DFT results

r²SCAN ΔSCF on r²SCAN+rVV10 geometries gives a C atom (in a molecule with no bond to the surface; bonded to 3 H and O; one of 2 alike) of intact adsorbed SiMe2(OMe)2 on low-cristobalite SiO₂ (101) facet terminated by single silanols at 4.9/nm² (adsorbate coverage of 0.61 per nm²) (remark: not checked against measurements) a core-level C 1s binding-energy shift (relative to C bonded to 3 H and O in gaseous SiMe2(OMe)2) of -0.06 eV, an initial-state part of the C 1s shift (relative to C bonded to 3 H and O in gaseous SiMe2(OMe)2) of 0.75 eV and a final-state (screening) part of the C 1s shift (relative to C bonded to 3 H and O in gaseous SiMe2(OMe)2) of -0.81 eV.
PBEsol ΔSCF on HSE06 geometries gives a C atom (bonded to 1 H at 1.08 Å and 3 C at 1.62 to 1.66 Å; 1.2 Å from the defect's centre; 0.9 Å into the 4H-SiC from the interface at the Si face (0001) of 4H-SiC) at a regular C-C bond with added 2 F (charge -2; 0.2 Å into the amorphous SiO2 from the interface at the Si face (0001) of 4H-SiC) in a stack of model 4 of a 4H-SiC slab with SiO₂-covered polar surfaces (remark: atoms' shifts narrowly missed their lab check; one small model of the interface; the passivant doesn't stay bonded at the defect) a defect-induced shift in the C 1s binding energy of the same atom of -1.26 eV, an initial-state contribution to the C 1s core-level shift relative to the same atom without the defect of -1.26 eV and a ΔEB^final(C 1s), screening term only, vs. the same atom without the defect of 0.00 eV.
PBEsol ΔSCF on r²SCAN+rVV10 geometries gives a C atom (bonded to H and 2 C, and to Al and Ru of the surface; one of 2 alike) of intact adsorbed (benzene)(1,3-cyclohexadiene)ruthenium on clean (110)-oriented RuAl surface (adsorbate coverage of 1.00 per nm²) (remark: not checked against measurements; partly dissociated, with a bond stretched by over 18%; at best metastable, as a reacted form is lower) a core-level C 1s binding-energy shift (relative to C bonded to H, 2 C and Ru in gaseous Ru(C6H6)(chd), a mean over 6 such atoms, after adding the adsorbate-free surface's work function) of -0.95 eV.
HSE06 ΔSCF on r²SCAN+rVV10 geometries gives a C atom (bonded to H and 2 C; one of 3 alike) of intact adsorbed pyridine on amorphous Ta2O5 with 4.7 OH per nm² (coverage 0.79 per nm²) (remark: not checked against measurements; one small patch, and a learned potential made the glass; the surface is metastable, as it has a lower form) a C 1s XPS binding-energy shift relative to C bonded to H and 2 C in pyridine vapour, averaged over 3 such atoms of -0.79 eV.
r²SCAN ΔSCF on r²SCAN+rVV10 geometries predicts that a C atom (bonded to H and 2 C; one of 3 alike) of intact adsorbed pyridine on fluorinated monoclinic HfO2(001), with 7.6 bridging F per nm² (coverage 0.95 per nm²) (remark: not checked against measurements; one of several forms of this termination; the surface is metastable, as it has a lower form) has a C 1s XPS binding-energy shift relative to C bonded to H and 2 C in pyridine vapour, averaged over 3 such atoms of 0.36 eV, an initial-state part of the C 1s shift (relative to C bonded to H and 2 C in gaseous pyridine, a mean over 3 such atoms) of 1.38 eV and a final-state (screening) part of the C 1s shift (relative to C bonded to H and 2 C in gaseous pyridine, a mean over 3 such atoms) of -1.02 eV.
r²SCAN ΔSCF on r²SCAN+rVV10 geometries predicts that a C atom (in C6H14NSi; bonded to 3 H and C; one of 4 alike) of reacted SiH3(NiPr2) (split into C6H14NSi (on Ta) and 3 × H (on Ta)) on bare Ta(110) (coverage 0.81 per nm²) (remark: not checked against measurements; other products may be lower; the hole is probably overscreened in this small cell; a charge-transfer final state, so the main line may lie higher) has an EB(C 1s) + Φ(adsorbate-free surface) − EB(C 1s, C bonded to 3 H and C in SiH₃(NiPr₂) gas) of -0.80 eV and a final-state contribution ΔE_final to the C 1s BE shift from C bonded to 3 H and C in gaseous SiH₃(NiPr₂) (vacuum-referenced by adding the adsorbate-free surface's work function) of -1.46 eV.
r²SCAN ΔSCF on r²SCAN+rVV10 geometries predicts that a C atom (bonded to H and 2 C; one of 3 alike) of adsorbed InCp (with a ligand detached from its metal) on bare a-InGaZnO₄ (adsorbate coverage of 0.86 per nm²) (remark: not checked against measurements; one small patch, and a learned potential made the glass; partly dissociated, with a bond stretched by over 18%) has a core-level C 1s binding-energy shift (relative to C bonded to H, 2 C and In in gaseous InCp) of -0.09 eV, an initial-state part of the C 1s shift (relative to C bonded to H, 2 C and In in gaseous InCp) of 1.14 eV and a final-state (screening) part of the C 1s shift (relative to C bonded to H, 2 C and In in gaseous InCp) of -1.23 eV.
PBEsol ΔSCF on r²SCAN+rVV10 geometries predicts that a C atom (in CH3Al; bonded to 3 H and Al) of reacted AlMe3 (split into CH3Al (on Pt) and 2 × CH3 (on Pt)) on bare Pt(111) (coverage 0.94 per nm²) (remark: not checked against measurements; other products may be lower) has a ΔBE(C 1s) vs. C bonded to 3 H and Al in AlMe3(g) (adsorbate-free surface work function added) of -0.39 eV.
PBEsol ΔSCF on r²SCAN geometries gives the Sc-S pair (Sc_Si–S_C) in 4H-SiC (4H polytype, charge +1, on the C site with 4 Si at 1.89 Å and the Si site with 4 C at 1.88 to 1.89 Å, atom: C with 3 Si at 1.82 to 1.85 Å and 1 Sc at 2.07 Å, 2.1 Å from the defect) (remark: such values missed their lab check) a C 1s core-level shift relative to the same site in the perfect crystal of -0.65 eV and a C 1s core-level binding energy shift relative to the average over C sites in the perfect crystal of -0.68 eV.
HSE06 ΔSCF on r²SCAN+rVV10 geometries gives a C atom (bonded to 3 H and C) of intact adsorbed Pt(MeCp)Me3 on hydroxylated monoclinic ZrO₂(1̄11) surface (4.5 bridging OH/nm²) (adsorbate coverage of 0.75 per nm²) (remark: not checked against measurements) a core-level C 1s binding-energy shift (relative to C bonded to 3 H and C in gaseous Pt(MeCp)Me3) of -0.84 eV.
r²SCAN ΔSCF on r²SCAN+rVV10 geometries gives a C atom (in C2H5Zn; bonded to 3 H and C) of the adsorbed product of the step ZnEt2 → ZnEt* + Et* on Co(0001) (clean surface) (adsorbate coverage of 1.19 per nm²) (remark: not checked against measurements; the product may have lower forms; the hole is probably overscreened in this small cell; a charge-transfer final state, so the main line may lie higher) a ΔBE (C 1s, adsorbate-free surface WF added) vs. C bonded to 3 H and C in DEZn gas of -0.80 eV and a final-state (screening) part of the C 1s shift (relative to C bonded to 3 H and C in gaseous ZnEt2, after adding the adsorbate-free surface's work function) of -1.64 eV.
PBEsol ΔSCF on r²SCAN+rVV10 geometries predicts that a C atom (bonded to 3 H and Si; one of 3 alike) of intact adsorbed trimethyl(pyrrolidino)silane on Cu(111) (clean surface) (adsorbate coverage of 0.67 per nm²) (remark: not checked against measurements) has a core-level C 1s binding-energy shift (relative to C bonded to 3 H and Si in gaseous SiMe3(NC4H8), after adding the adsorbate-free surface's work function) of -0.80 eV.
HSE06 ΔSCF on r²SCAN+rVV10 geometries gives a C atom (in CH3; bonded to 3 H, and to Ga of the surface; one of 2 alike) of reacted GaMe3 (split into CH3Ga (on Ga and N) and 2 × CH3 (on Ga)) on clean (101̄0)-oriented GaN surface (adsorbate coverage of 1.01 per nm²) (remark: not checked against measurements; other products may be lower) a C 1s core-level shift (CLS) referenced to C with 3 H and one Ga as bonded neighbors in the free TMGa molecule of -1.24 eV.
PBEsol ΔSCF on r²SCAN+rVV10 geometries gives a C atom (in C2H6Al; bonded to 3 H and Al, and to Ir of the surface) of the adsorbed product of the step AlHMe2 → AlMe2* + H* on Ir(111) (clean surface) (adsorbate coverage of 0.98 per nm²) (remark: not checked against measurements; the product may have lower forms) a core-level C 1s binding-energy shift (relative to C bonded to 3 H and Al in gaseous AlHMe2, after adding the adsorbate-free surface's work function) of -0.41 eV.
r²SCAN ΔSCF on r²SCAN+rVV10 geometries gives a C atom (bonded to 3 H and Si; one of 2 alike) of intact adsorbed SiMe2Cl2 on bare TiN(100) (coverage 0.86 per nm²) (remark: not checked against measurements; partly dissociated, with a bond stretched by over 18%; at best metastable, as a reacted form is lower) a core-level C 1s binding-energy shift (relative to C bonded to 3 H and Si in gaseous SiMe2Cl2, after adding the adsorbate-free surface's work function) of -2.73 eV, an initial-state part of the C 1s shift (relative to C bonded to 3 H and Si in gaseous SiMe2Cl2, after adding the adsorbate-free surface's work function) of -0.66 eV and a final-state (screening) part of the C 1s shift (relative to C bonded to 3 H and Si in gaseous SiMe2Cl2, after adding the adsorbate-free surface's work function) of -2.07 eV.
RPBE ΔSCF on r²SCAN+rVV10 geometries gives a C atom (in C8H25N4Ti, which has no bond to the surface; bonded to 3 H and N; one of 8 alike) of reacted Ti(NMe2)4 (turned into C8H25N4Ti (with H from the slab, with no bond to the surface)) on Ru(0001) slab with H adatoms in threefold fcc sites at full monolayer coverage (adsorbate coverage of 0.99 per nm²) (remark: not checked against measurements; other products may be lower; the hole is probably overscreened in this small cell; a charge-transfer final state, so the main line may lie higher) a core-level C 1s binding-energy shift (relative to C bonded to 3 H and N in gaseous Ti(NMe2)4, a mean over 8 such atoms, after adding the adsorbate-free surface's work function) of 0.87 eV.
PBEsol ΔSCF on r²SCAN+rVV10 geometries predicts that a C atom (in C13H17HfO; bonded to 3 C and Hf; one of 2 alike) of reacted Hf(MeCp)2Me(OMe) (split into C13H17ClHfO (with Cl from the slab, with no bond to the surface) and CH3 (on Si)) on Si(100)-(2×1), with one Cl on each dimer atom (coverage 0.42 per nm²) (remark: not checked against measurements; other products may be lower) has a core-level C 1s binding-energy shift (relative to C bonded to 3 C and Hf in gaseous Hf(MeCp)2Me(OMe)) of -0.52 eV.
HSE06 ΔSCF on r²SCAN+rVV10 geometries gives a C atom (in C4H12NSi; bonded to 3 H and N; 2.3 Å above the adsorbate-free surface's top heavy atom) of reacted SiMe2(NMe2)2 (split into C4H12NSi (on Ga and O) and C2H6N (on Ga)) on bare (010) face of beta-Ga₂O₃ (adsorbate coverage of 0.73 per nm²) (remark: not checked against measurements; the surface is metastable, as it has a lower form; other products may be lower) a C 1s photoemission peak shift on the binding-energy scale, taking C coordinated to 3 H and one N in vapor-phase SiMe2(NMe2)2 as zero of 0.31 eV.
HSE06 ΔSCF on r²SCAN+rVV10 geometries predicts that a C atom (bonded to 3 H and N; one of 2 alike) of intact adsorbed SiMe3(NMe2) on hydroxyl-terminated wurtzite ZnO(0001) with bridging OH at a surface density of 5.6 nm⁻² (adsorbate coverage of 0.92 per nm²) (remark: not checked against measurements; the slab has an unscreened polarization field; a bond of the surface opens) has a C 1s core-electron binding energy (CEBE) relative to that of C with 3 H and one N as bonded neighbours in the free Me3SiNMe2 molecule of -1.81 eV.
r²SCAN ΔSCF on r²SCAN+rVV10 geometries gives a C atom (in C4H10AlO; bonded to 3 H and Al) of reacted AlMe2(OiPr) (split into C4H10AlO (on Cu and O) and CH3 (on O)) on clean (111)-oriented Cu₂O surface (adsorbate coverage of 0.81 per nm²) (remark: not checked against measurements; another termination may be more stable; the surface is metastable, as it has a lower form; includes a rearrangement of the slab; other products may be lower) a ΔEB(C 1s) relative to gaseous Me2AlOiPr (reference C bound to 3 H and Al) of -1.05 eV, an initial-state part of the C 1s shift (relative to C bonded to 3 H and Al in gaseous AlMe2(OiPr)) of 0.36 eV and a final-state (screening) part of the C 1s shift relative to C bonded to 3 H and Al in gaseous AlMe2(OiPr) of -1.41 eV.
HSE06 ΔSCF on r²SCAN+rVV10 geometries gives a C atom (in CH3; bonded to 3 H, and to Ti of the surface) of the adsorbed product of the step AlMe3 → AlMe2* + Me* on clean rutile-TiO₂(110) slab (adsorbate coverage of 0.87 per nm²) (remark: not checked against measurements; the product may have lower forms) a C 1s photoelectron binding-energy shift ΔEb, taking C bonded to 3 H and Al in gaseous (CH3)3Al as zero of -0.98 eV.
RPBE ΔSCF on r²SCAN+rVV10 geometries gives a C atom (bonded to 2 C and Si, and to Mo of the surface) of intact adsorbed SiPh(OMe)3 on bare Mo(110) (coverage 0.65 per nm²) (remark: not checked against measurements) a core-level C 1s binding-energy shift (relative to C bonded to 2 C and Si in gaseous SiPh(OMe)3, after adding the adsorbate-free surface's work function) of -1.06 eV.
HSE06 ΔSCF on r²SCAN+rVV10 geometries predicts that a C atom (in CH3Al; bonded to 3 H and Al) of the adsorbed product of the step O-H* + O-AlMe2* → (O)2AlMe* + CH4 (earlier: AlMe3 monomer binds at O-H and loses Me as CH4) on hydroxylated hexagonal La2O3(0001), with 10.0 OH per nm² (coverage 0.83 per nm²) (remark: not checked against measurements; one of several forms of this termination; the surface is metastable, as it has a lower form; the product may have lower forms; a little less sure, as it converged slowly) has a C 1s photoelectron binding-energy shift ΔEb, taking C bonded to 3 H and Al in gaseous (CH3)3Al as zero of -2.16 eV.
r²SCAN ΔSCF on r²SCAN+rVV10 geometries predicts that a C atom (in C4H10Al; bonded to 2 H, C and Al; one of 2 alike) of reacted AlEt3 (split into C4H10Al (on Ge) and C2H5 (on Ge)) on bare Ge(100) in the p(2×2) buckled-dimer reconstruction (adsorbate coverage of 0.78 per nm²) (remark: not checked against measurements; other products may be lower) has a C 1s core-level shift vs. C bonded to 2 H, C and Al in gas-phase Al(C2H5)3 of -0.97 eV, an initial-state part of the C 1s binding-energy shift relative to C bonded to 2 H, C and Al in gaseous AlEt3 of 0.85 eV and a final-state effect on the C 1s core-level binding-energy shift relative to C bonded to 2 H, C and Al in gas-phase Al(C2H5)3 of -1.82 eV.
HSE06 ΔSCF on r²SCAN+rVV10 geometries gives a C atom (bonded to H and 2 C; C-C 1.39 to 1.41 Å; one of 2 alike) of adsorbed HfCp(NMe2)3 (with a ligand detached from its metal) on clean (101̄0)-oriented AlN surface (adsorbate coverage of 0.59 per nm²) (remark: not checked against measurements; partly dissociated, with a bond stretched by over 18%; at best metastable, as a reacted form is lower) a C 1s XPS chemical shift vs. C bonded to H, 2 C and Hf in the free HfCp(NMe2)3 molecule of -0.62 eV.
PBEsol ΔSCF on r²SCAN+rVV10 geometries gives a C atom (in C4H10AlO; bonded to 3 H and C; 1.4 Å above the adsorbate-free surface's top heavy atom) of the adsorbed product of the step O-H* + AlMe2(OiPr) → O-AlMe(OiPr)* + CH4 on chlorinated α-Al2O3(0001), with 5.1 terminal Cl and 5.1 bridging OH per nm² (coverage 0.73 per nm²) (remark: not checked against measurements; the product may have lower forms) a C 1s core-level shift (CLS) referenced to the C atom with 3 H and one C as neighbors in an isolated AlMe2(OiPr) molecule of 0.42 eV.
r²SCAN ΔSCF on r²SCAN+rVV10 geometries gives a C atom (in C9H17N2Zr; bonded to 3 H and N; one of 4 alike) of reacted ZrCp(NMe2)3 (split into C9H17N2Zr (on Si and Ti) and C2H6N (on Ti)) on bare, unpassivated (001) surface of the C54 polymorph of TiSi₂ (adsorbate coverage of 0.64 per nm²) (remark: not checked against measurements; the thin slab distorts; the surface is metastable, as it has a lower form; other products may be lower) a C 1s XPS chemical shift vs. C bonded to 3 H and N in gas-phase CpZr[N(CH3)2]3 (adsorbate-free surface work function added) of -1.51 eV, an initial-state part of the C 1s shift (relative to C bonded to 3 H and N in gaseous ZrCp(NMe2)3, after adding the adsorbate-free surface's work function) of 0.50 eV and a final-state (screening) part of the C 1s shift (relative to C bonded to 3 H and N in gaseous ZrCp(NMe2)3, after adding the adsorbate-free surface's work function) of -2.01 eV.
PBEsol ΔSCF on r²SCAN+rVV10 geometries predicts that a C atom (in C5HF6O2, which has no bond to the surface; bonded to 3 F and C; one of 2 alike) of reacted hexafluoroacetylacetone (enol) (split into C5HF6O2 (with no bond to the surface) and H (on N)) on β-Si₃N₄(0001) (6.0 NH₂/nm², 6.0 NH/nm²) (adsorbate coverage of 0.67 per nm²) (remark: not checked against measurements; other products may be lower) has a ΔBE(C 1s) relative to the C bonded to 3 F and C in gaseous hfacH, average of 2 such atoms of -2.95 eV.
r²SCAN ΔSCF on r²SCAN+rVV10 geometries gives a C atom (bonded to 2 H, C and Al, and to Ta of the surface; one of 2 alike) of intact adsorbed AlEt3 on bare cubic TaN(100), distorted (coverage 0.65 per nm²) (remark: not checked against measurements; the thin slab distorts; the surface is metastable, as it has a lower form; the slab is probably too thin, so it may be 0.4 eV off) a core-level C 1s binding-energy shift (relative to C bonded to 2 H, C and Al in gaseous AlEt3, after adding the adsorbate-free surface's work function) of -1.35 eV, an initial-state part of the C 1s shift (relative to C bonded to 2 H, C and Al in gaseous AlEt3, after adding the adsorbate-free surface's work function) of 0.86 eV and a final-state (screening) part of the C 1s shift (relative to C bonded to 2 H, C and Al in gaseous AlEt3, after adding the adsorbate-free surface's work function) of -2.21 eV.
r²SCAN ΔSCF on r²SCAN+rVV10 geometries predicts that a C atom (in C5H16NSi, which has no bond to the surface; bonded to 3 H and Si; one of 3 alike) of reacted SiMe3(NMe2) (turned into C5H16NSi (with H from the slab, with no bond to the surface)) on zinc-blende ZnS(110) with one H₂S per top-layer Zn, one third dissociated to SH + H (adsorbate coverage of 0.82 per nm²) (remark: not checked against measurements; the surface is metastable, as it has a lower form; other products may be lower) has a C 1s core-electron binding energy (CEBE) relative to that of C with 3 H and one Si as bonded neighbours in the free Me3SiNMe2 molecule of 0.81 eV, an initial-state C 1s CLS (ref.: C bonded to 3 H and Si in gas-phase DMATMS) of 1.73 eV and a final-state contribution to the C 1s core-level shift relative to C bonded to 3 H and Si in gas-phase SiMe3(NMe2) of -0.92 eV.
RPBE ΔSCF on r²SCAN+rVV10 geometries predicts that a C atom (bonded to O and Cr, and to Si and Ni of the surface) of intact adsorbed Cr(CO)6 on bare NiSi(010), in the setting Pnma, whose b is the shortest axis (coverage 0.89 per nm²) (remark: not checked against measurements; the thin slab distorts; the surface is metastable, as it has a lower form; at best metastable, as a reacted form is lower) has a C 1s BE shift (adsorbate-free surface WF added, ref. C bound to O and Cr in Cr(CO)₆ gas) of -4.28 eV.
PBEsol ΔSCF on r²SCAN+rVV10 geometries predicts that a C atom (in CO; bonded to O, and to 3 Ni of the surface) of the adsorbed product of the step CoCp(CO)2 → Co(C5H5)(CO)* + CO* on Ni(111) (clean surface) (adsorbate coverage of 1.20 per nm²) (remark: not checked against measurements; the product may have lower forms) has a vacuum-referenced C 1s binding-energy shift ΔEb (adsorbate-free work function φ added) from C attached to O and Co in gaseous (η⁵-C₅H₅)Co(CO)₂ of -2.10 eV.